Ga4IrNi3Ca2 in No. 115 by r2SCAN -> shear modulus 32.8 GPa, Young's modulus 89.1 GPa, Poisson ratio 0.36, density 7.21 g/cm³, hydrostatic bulk modulus 105 GPa, universal anisotropy index 0.86